Calculated properties

formula & symmetry & system & functional & remark & result \\
\hline
m-B$_3$Ni$_4$ & - & +2% biaxial strain in the (100) plane & CHGNet 0.3.0 (machine-learned potential) & - & energy relative to the unstrained structure 2.180 meV per atom; mean in-plane stress σ$_∥$ (positive = tensile) 2.119 GPa \\
O$_5$Ta$_2$ & Cmmm & -3.6% biaxial strain in the (001) plane, other dimensions held & PET-MAD-S 1.6 (machine-learned potential) & - & energy relative to the unstrained structure 70.08 meV per atom; mean in-plane stress σ$_∥$ (positive = tensile) -25.21 GPa \\
WS2 & P63/mmc & -2.4% biaxial strain in the (0001) plane & PBE+D3(BJ) & - & energy relative to the unstrained structure 20.34 meV per atom; mean in-plane stress σ$_∥$ (positive = tensile) -7.985 GPa \\
Hf2Au & I4/mmm & +1.5% biaxial strain in the (001) plane & PET-OMat-S (machine-learned potential) & - & energy relative to the unstrained structure 3.513 meV per atom; mean in-plane stress σ$_∥$ (positive = tensile) 1.736 GPa \\
rock-salt SeSn & - & -0.75% biaxial strain in the (001) plane & LDA & - & energy relative to the unstrained structure 2.153 meV per atom; mean in-plane stress σ$_∥$ (positive = tensile) -1.367 GPa \\
wurtzite BeO & P63mc & +3.6% biaxial strain in the (0001) plane & Tersoff (force field) & - & energy relative to the unstrained structure 30.49 meV per atom; mean in-plane stress σ$_∥$ (positive = tensile) 17.16 GPa \\
ordered Ge$_{0.75}$Si$_{0.25}$O$_2$ & C2/m & -2.4% uniaxial strain along [100], other dimensions held & PET-OMAD-S (machine-learned potential) & - & energy relative to the unstrained structure 5.221 meV per atom; uniaxial tensile stress (negative in compression) -8.008 GPa \\
baddeleyite (O$_2$Zr) & - & -1.6% biaxial strain in the (010) plane & MACE-MPA-0 (machine-learned potential) & - & energy relative to the unstrained structure 4.832 meV per atom; mean in-plane stress σ$_∥$ (positive = tensile) -3.894 GPa \\
OSSn & P2$_1$3 & +2% uniaxial strain along [110] & rev-vdW-DF2 & doubtful: it includes the strain energy of another functional's geometry & energy relative to the unstrained structure 1.659 meV per atom \\
beta-Li2TiO3 & C2/c & +2% biaxial strain in the (100) plane & rigid-ion Morse (force field) & - & energy relative to the unstrained structure 3.624 meV per atom; mean in-plane stress σ$_∥$ (positive = tensile) 3.003 GPa \\
rock-salt LaAs & Fm-3m & -0.5% biaxial strain in the (110) plane & PBE & - & energy relative to the unstrained structure 0.683 meV per atom; mean in-plane stress σ$_∥$ (positive = tensile) -0.648 GPa \\
WMoS2Se2 & - & sheet, +2.25% biaxial strain in its plane & Stillinger-Weber (force field) & - & energy relative to the unstrained structure 12.89 meV per atom; mean in-plane stress (σ$_{xx}$ + σ$_{yy}$)/2 (negative in compression) 2.920 N/m \\
Ag$_3$Cu$_3$Sn$_2$ & Pm & +3% uniaxial strain along [100], other dimensions held & PET-OMAD-S (machine-learned potential) & - & energy relative to the unstrained structure 5.218 meV per atom; uniaxial tensile stress (negative in compression) 3.337 GPa \\
ordered Ta$_{0.5}$Nb$_{0.5}$P & Imm2 & +0.5% biaxial strain in the (001) plane & PBEsol & - & energy relative to the unstrained structure 0.836 meV per atom; mean in-plane stress σ$_∥$ (positive = tensile) 1.836 GPa \\
anatase TiO2 & I41/amd & +1.2% biaxial strain in the (001) plane & MACE-MPA-0 (machine-learned potential) & - & energy relative to the unstrained structure 2.730 meV per atom; mean in-plane stress σ$_∥$ (positive = tensile) 3.136 GPa \\
ordered SnSe$_{0.5}$S$_{1.5}$ & - & atomically thin sheet, +3% biaxial strain in its plane & PET-OMat-S (machine-learned potential) & - & energy relative to the unstrained structure 16.75 meV per atom; mean in-plane stress (σ$_{xx}$ + σ$_{yy}$)/2 (negative in compression) 2.073 N/m \\
LaLuO$_6$Y$_2$ & Cm & -0.75% biaxial strain in the (100) plane & PBE & - & energy relative to the unstrained structure 1.444 meV per atom; mean in-plane stress σ$_∥$ (positive = tensile) -2.008 GPa \\
La4LuSc3O12 & P-1 & +1.5% shear strain between [010] and [100] & PBEsol & - & energy relative to the unstrained structure 0.761 meV per atom; tangential stress 1.212 GPa \\
ordered Si$_{0.5}$Sn$_{0.5}$ & Cm & -1.5% biaxial strain in the (001) plane & GFN1-xTB (tight binding) & - & energy relative to the unstrained structure 1.801 meV per atom; mean in-plane stress σ$_∥$ (positive = tensile) -0.219 GPa \\
L12 FeNi$_3$ & Pm$\bar{3}$m & +1.5% uniaxial strain along [111] & EAM (force field) & - & energy relative to the unstrained structure 3.777 meV per atom; uniaxial tensile stress (negative in compression) 7.476 GPa \\
Pt10GaAlP2 & Pmmm & +3% uniaxial strain along [100], other dimensions held & SevenNet-0 (machine-learned potential) & - & energy relative to the unstrained structure 10.29 meV per atom; uniaxial tensile stress (negative in compression) 6.839 GPa \\
ZrSi3O8 & P3 & +1.6% uniaxial strain along [0001] & PET-OMAD-S (machine-learned potential) & - & energy relative to the unstrained structure 1.916 meV per atom; uniaxial tensile stress (negative in compression) 2.102 GPa \\
PPbS$_3$ & - & atomically thin sheet, +1% biaxial strain in its plane & PBE & - & energy relative to the unstrained structure 0.837 meV per atom; mean in-plane stress (σ$_{xx}$ + σ$_{yy}$)/2 (negative in compression) 0.413 N/m \\
Nd2O2Se & P-3m1 & +2% biaxial strain in the (0001) plane & PET-OMat-S (machine-learned potential) & - & energy relative to the unstrained structure 8.471 meV per atom; mean in-plane stress σ$_∥$ (positive = tensile) 3.289 GPa \\